| formula | system | method | remark | result |
|---|---|---|---|---|
| α-Ga2O3 (R-3c) with Sb on 3.12% of the Ga sites (1.3×10²¹ cm⁻³) | periodic array of neutral dopants, at the undoped r2SCAN lattice, no spin-orbit coupling | LAK on r2SCAN geometries | not checked against measurements | computed mean energy of the in-gap impurity band above the valence band maximum 2.78 eV; computed energy of the in-gap impurity band bottom with respect to the valence band edge 2.54 eV; computed upper edge of the in-gap impurity band relative to the VBM 2.83 eV; fractional occupancy f of the in-gap impurity band 100 %; degree of localisation on Sb of the impurity band in the gap 36 %; projection of the in-gap impurity band onto the atoms adjacent to Sb 52 % |
| P6_3mc GaN with a substitutional F_N concentration of 6.1×10²⁰ cm⁻³ (1.39% of N sites) | periodic neutral doping, host r2SCAN lattice, single mirror plane at the site, without spin-orbit coupling | LAK on r2SCAN geometries | not checked against measurements; another form is close in energy, and other methods may prefer it | computed mean energy of the in-gap impurity band above the valence band maximum 1.38 eV; computed energy of the in-gap impurity band bottom with respect to the valence band edge 1.24 eV; computed upper edge of the in-gap impurity band relative to the VBM 1.42 eV; fractional occupancy f of the in-gap impurity band 100 %; degree of localisation on F of the impurity band in the gap 8 %; projection of the in-gap impurity band onto the atoms adjacent to F 42 % |
| Zn2SnO4 (P4122):Sb_Zn 6.25%, 1.5×10²¹ cm⁻³ | periodic neutral impurity centers of point group 2, first coordination shell of 4 O, pristine r2SCAN lattice vectors, non-SOC calculation | r2SCAN meta-GGA | not checked against measurements | computed mean energy of the in-gap impurity band above the valence band maximum 1.01 eV; computed energy of the in-gap impurity band bottom with respect to the valence band edge 0.62 eV; computed upper edge of the in-gap impurity band relative to the VBM 1.10 eV; fractional occupancy f of the in-gap impurity band 100 %; degree of localisation on Sb of the impurity band in the gap 27 %; projection of the in-gap impurity band onto the atoms adjacent to Sb 47 % |
| bulk SnO2 (P42/mnm) in which Te substitutes for 4.17 mol% of the Sn (dopant density 1.1×10²¹ cm⁻³) | regularly spaced neutral dopants, constrained to the pristine r2SCAN cell, no SO coupling | r2SCAN meta-GGA | not checked against measurements | computed mean energy of the in-gap impurity band above the valence band maximum 1.38 eV; computed energy of the in-gap impurity band bottom with respect to the valence band edge 0.96 eV; computed upper edge of the in-gap impurity band relative to the VBM 1.48 eV; fractional occupancy f of the in-gap impurity band 100 %; degree of localisation on Te of the impurity band in the gap 25 %; projection of the in-gap impurity band onto the atoms adjacent to Te 50 % |
| F-43m AlSb containing 5.4×10²⁰ cm⁻³ of Sn_Al defects (3.12% of Al sites) | without spin-orbit coupling, r2SCAN+rVV10 cell size and shape kept as before doping, periodically spaced neutral dopants | r2SCAN meta-GGA | not checked against measurements; its carriers are neither clearly free nor bound | computed mean energy of the in-gap impurity band above the valence band maximum 1.42 eV; computed energy of the in-gap impurity band bottom with respect to the valence band edge 1.05 eV; computed upper edge of the in-gap impurity band relative to the VBM 1.54 eV; fractional occupancy f of the in-gap impurity band 50 %; degree of localisation on Sn of the impurity band in the gap 20 %; projection of the in-gap impurity band onto the atoms adjacent to Sn 46 % |
| AlSb:Si (F-43m, [Si] = 1.1×10²¹ cm⁻³, 6.25% of the Al sublattice) | without spin-orbit coupling, r2SCAN+rVV10 cell size and shape kept as before doping, periodically spaced neutral dopants | r2SCAN meta-GGA | not checked against measurements; its carriers are neither clearly free nor bound | computed mean energy of the in-gap impurity band above the valence band maximum 1.44 eV; computed energy of the in-gap impurity band bottom with respect to the valence band edge 0.99 eV; computed upper edge of the in-gap impurity band relative to the VBM 1.60 eV; fractional occupancy f of the in-gap impurity band 50 %; degree of localisation on Si of the impurity band in the gap 18 %; projection of the in-gap impurity band onto the atoms adjacent to Si 42 % |
| R3m-phase InGaZnO4 doped on the Zn site at Ge/(Ge + Zn) = 25 at.% (3.1×10²¹ Ge atoms/cm³) | ordered uncharged dopants of point symmetry m, crystal with separate gallium and zinc layers, r2SCAN-optimized lattice of the undoped material, spin-orbit effects ignored | r2SCAN meta-GGA | not checked against measurements; the host is distorted throughout the cell; the valence band edge is ill-defined | computed mean energy of the in-gap impurity band above the valence band maximum 1.50 eV; computed energy of the in-gap impurity band bottom with respect to the valence band edge 0.76 eV; computed upper edge of the in-gap impurity band relative to the VBM 1.70 eV; fractional occupancy f of the in-gap impurity band 100 %; degree of localisation on Ge of the impurity band in the gap 31 %; projection of the in-gap impurity band onto the atoms adjacent to Ge 50 % |
| Mg-substituted 3C-SiC (F-43m, 1.56% of the C sublattice, dopant concentration 7.6×10²⁰ cm⁻³) | neutral dopants in a periodic supercell, lattice constants fixed at the undoped r2SCAN values, 3m site symmetry, without SOC | r2SCAN meta-GGA | not checked against measurements; another form is close in energy, and other methods may prefer it | computed mean energy of the in-gap impurity band above the valence band maximum 1.34 eV; computed energy of the in-gap impurity band bottom with respect to the valence band edge 1.09 eV; computed upper edge of the in-gap impurity band relative to the VBM 1.54 eV; fractional occupancy f of the in-gap impurity band 100 %; degree of localisation on Mg of the impurity band in the gap 4 %; projection of the in-gap impurity band onto the atoms adjacent to Mg 40 % |